Calculated properties

When K2ClBr in R-3m is calculated with DFT (LDA), the calculated minimum direct energy gap is 4.481 eV.

We ran DFT (LDA) on AgNO2 in Imm2 and found that its calculated minimum direct energy gap is 1.416 eV.

We ran HSE06@PBE on a 2D sheet of SnGeSe2 in Pmc21 (thickness of 2 layers) and found that its calculated minimum direct energy gap is 1.288 eV.

We ran DFT-HSE06 on a (110)-cut slab of K2SiF6 (ca. 12 Å thick, outermost fluorine exchanged for bromine) and found that its calculated minimum direct energy gap is 2.773 eV.

As measured, bulk Bi2Te2Se (R-3m) has a band gap of 0.29 eV (maximum of Bi2Te3-Bi2Se3 alloy series, near this composition). When a 2D sheet of Bi2Te2Se in R-3m (thickness of 3 layers) is calculated with r2SCAN+D3(BJ), the calculated minimum direct energy gap is 0.537 eV.

We ran DFT-PBE on the (010) surface of GeSiO4 in Cmmm (d_slab = 12.3 Å) and found that its calculated minimum direct energy gap is 2.248 eV.

When Sn4S7Se in Cm is calculated with PBE+D3(BJ), the calculated minimum direct energy gap is 1.121 eV.

As measured, bulk InGaZnO4 (R-3m) has a band gap of 3.5 eV (single crystal). We ran HSE06+D3(BJ) on the (11-20) surface of InGaZnO4 in R3m (4.9 Å film) (remark: doubtful: the cells may differ in a second way, such as a distortion that only some of them made, so their differences needn't come from the stated change) and found that its calculated minimum direct energy gap is 2.678 eV.

In the lab, ZnSnP2 (I-42d) shows a band gap of 1.45 eV (298 K). We ran HSE06@PBE on chalcopyrite ZnSnP2 and found that its calculated minimum direct energy gap is 1.787 eV.

When the (100) surface of GeSiN2O in P21 (d_slab = 9.6 Å) is calculated with DFT-PBEsol, the calculated minimum direct energy gap is 2.965 eV.

When SnO (P4/nmm) is measured, the smallest direct gap is 2.27 eV. We ran optB88-vdW on SnO in Pmn21 (remark: doubtful: it relaxed to a cell whose proportions differ from the given one's by over 8%) and found that its calculated minimum direct energy gap is 1.935 eV.

Measurements on bulk ZnSe (F-43m) find a band gap of 2.6 eV (0 K). When the (110) surface of ZnSe (d_slab = 12.0 Å) is calculated with DFT-HSE06, the calculated minimum direct energy gap is 2.888 eV.

When the (110) surface of Cs2TiCl4Br2 in Imm2 (d_slab = 12.0 Å) is calculated with DFT-PBE, the calculated minimum direct energy gap is 1.828 eV.

We ran r2SCAN+rVV10 on the (100) surface of HfTiO4 in C2/m (d_slab = 10.3 Å) and found that its calculated minimum direct energy gap is 2.990 eV.

We ran MS2 on the (110) surface of CdZnTe2 in I-42d (d_slab = 11.1 Å) and found that its calculated minimum direct energy gap is 1.742 eV.

We ran revPBE+D3 on the (110) surface of antifluorite Na2S (d_slab = 11.6 Å) and found that its calculated minimum direct energy gap is 2.444 eV.